First-principles data

* ScZnZr<sub>2</sub> (No. 119): DFT-PBEsol formation energy per atom -0.10 eV per atom